Calculated properties

r2SCAN gives Al substituting for Ge (site 3 of 3) in LiCo6Ge6 (P-31m) (1 in 18) a cell parameter a of 5.001 Å, a lattice parameter c of 7.569 Å, a mean dopant–neighbour distance over the 8 closest atoms of 2.593 Å and a ΔV_atom/V_atom of -0.047 %. GW (G0W0 from HSE06) predicts that MgGaAlO₄ (Imma) has a calculated band gap of 6.90 eV. PBEsol gives the (110) surface of VIrCuGa (F4̄3m) (6.3 Å slab) a mean nearest-neighbour (NN) spacing of 2.483 Å, an extent of the slab's atomic coordinates along the surface normal of 4.631 Å and a shortest interatomic distance of 2.439 Å. LDA gives oxygen-site chlorine (next to 6 Cd) in ordered Cd₀.₈Hg₀.₂O (C2/m) (site fraction 1/15) a density of states N(E) averaged over approximately E_F ± 0.4 eV of 0.046 states/eV per atom.